According to r2SCAN, orthorhombic intermetallic LaRhPd4 (Cmmm, #65) has a plasma frequency of 4.65 eV, a rms Fermi velocity of 4.46 ×10⁵ m/s, a resistivity times mean free path of 11.0 ×10⁻¹⁶ Ω m², a lowest plasma frequency of 3.68 eV, a highest plasma frequency of 5.34 eV and a resistivity times mean free path along best axis of 8.27 ×10⁻¹⁶ Ω m². According to r2SCAN+rVV10, monoclinic scandium zirconium telluride (Sc2ZrTe4) (C2/m, #12) has a plasma frequency of 1.48 eV, a rms Fermi velocity of 3.23 ×10⁵ m/s, a resistivity times mean free path of 74.6 ×10⁻¹⁶ Ω m², a lowest plasma frequency of 1.41 eV, a highest plasma frequency of 1.58 eV and a resistivity times mean free path along best axis of 67.2 ×10⁻¹⁶ Ω m². According to r2SCAN, LaPtIn6 (P4/mmm) has a plasma frequency of 4.26 eV, a rms Fermi velocity of 7.63 ×10⁵ m/s, a resistivity times mean free path of 22.4 ×10⁻¹⁶ Ω m², a lowest plasma frequency of 3.49 eV, a highest plasma frequency of 4.59 eV and a resistivity times mean free path along best axis of 19.8 ×10⁻¹⁶ Ω m². At the r2SCAN level, orthorhombic rubidium tantalum palladium sulfide (Rb2TaPd3S6) (Fmmm, #69) shows a plasma frequency of 1.65 eV, a rms Fermi velocity of 2.33 ×10⁵ m/s, a resistivity times mean free path of 47.4 ×10⁻¹⁶ Ω m², a lowest plasma frequency of 0.61 eV, a highest plasma frequency of 2.22 eV and a resistivity times mean free path along best axis of 27.5 ×10⁻¹⁶ Ω m².